Calculated properties

Calculations on β-MnO2 [P42/mnm] (-0.5% biaxial strain in the (001) plane) with DFT (PBEsol) yield a net moment of 0.00 μB per atom.
With BLYP, we obtain for BaAl2TiO6 [No. 123] a mean electron mass of 0.95 electron masses.
Calculations on a freestanding sheet of GeBiInTe4 (+0.5% biaxial strain in its plane) with PBE0 (remark: doubtful) yield an ionization potential of 5.61 eV.
With PBE+D3(BJ), we obtain for SnSSe [No. 10] a volume of 24.1 Å³ per atom.
Calculations on RuNiAl2 [No. 99] (+0.5% uniaxial strain along [001]) with DFT (PBE) yield a mean transverse strain of -0.142 %.
With DFT (r2SCAN), we obtain for 4H-Ge [P63/mmc] (-1.5% biaxial strain in the (10-10) plane) an energy relative to the unstrained cell of 5.890 meV/atom and a mean in-plane stress, positive in tension of -2.781 GPa.
Calculations on germanium diselenide [No. 122] with RPBE (remark: doubtful) yield a hole mass (harmonic mean over directions) of 0.548 m_e.
With DFT (PBEsol), we obtain for a freestanding sheet of HfSnMoS6 an ionization potential of 5.76 eV.
With PET-MAD-S 1.6 (machine-learned potential), we obtain for TiNbN2 [No. 12] (-0.75% uniaxial strain along [010]) an energy relative to the unstrained cell of 0.575 meV/atom and a uniaxial stress, positive in tension of -2.358 GPa.
Calculations on BiSbS3 [No. 62] (on the lattice of BiSbSe3) with DFT (PBE) yield a calculated band gap of 1.34 eV.
Calculations on GePb3C3Sn [No. 6] (-1% biaxial strain in the (100) plane) with DFT (PBEsol) yield a density of states within about 0.2 eV of the Fermi level of 0.177 states/eV per atom, an energy relative to the unstrained cell of 2.331 meV/atom and a mean in-plane stress, positive in tension of -1.673 GPa.
Calculations on CoMnO2 [No. 166] with RPBE yield a volume of 10.5 Å³ per atom.
Calculations on Mo8Se3Te [No. 156] with PBE+D3(BJ) yield a volume of 16.8 Å³ per atom.
With DFT (LDA), we obtain for fluorite-type PtGa2 [Fm-3m] (remark: without LO-TO splitting) a top optical phonon of 174 cm⁻¹.
With DFT (PBEsol), we obtain for Sn3Ge [No. 12] (-1.5% uniaxial strain along [100]) a longest distance from Sn to its first shell of neighbours of 3.121 Å and a mean transverse strain of 0.505 %.
Calculations on SrAl2HfO6 [R32] with HSE06@PBE yield a calculated band gap of 5.49 eV.
Calculations on Th2In [I4/mcm] with optB88-vdW yield a density of states within about 0.2 eV of the Fermi level of 1.083 states/eV per atom.
Calculations on MgZnHf2O6 [No. 146] with PET-OMat-S+D3(BJ) (machine-learned potential) yield a volume of 11.5 Å³ per atom.
With PET-OMAD-S (machine-learned potential), we obtain for Ga3B2As4Sb [No. 160] (+2% biaxial strain in the (0001) plane) an energy relative to the unstrained cell of 6.650 meV/atom and a mean in-plane stress, positive in tension of 2.677 GPa.
With PET-OMat-S (machine-learned potential), we obtain for Hf4NbN5 [I4/mmm] (-1.2% biaxial strain in the (100) plane) a volume of 11.4 Å³ per atom.
With rev-vdW-DF2, we obtain for Al2B2N3Sb [No. 25] a lowest optical phonon at the zone centre (negative if imaginary) of -450.4 cm⁻¹.
Calculations on Ho2Co3Zn12Si2 [No. 166] with DFT (PBE) yield an energy of formation of -0.25 eV per atom.
With rev-vdW-DF2, we obtain for V2WMoTe8 [No. 156] (-0.5% biaxial strain in the (0001) plane) a strain normal to the (0001) plane of 0.366 %.
Calculations on RhIrO4 [No. 65] (at 4 GPa) with DFT (r2SCAN) yield a density of states within about 0.2 eV of the Fermi level of 0.491 states/eV per atom.